Sr4PtAu3 [#25]
functional: r2SCAN
absorptive part ε2 of the interband dielectric function averaged from 800 to 2500 nm: 15

ScPd2Al2 [#12]
functional: r2SCAN
absorptive part ε2 of the interband dielectric function averaged from 800 to 2500 nm: 26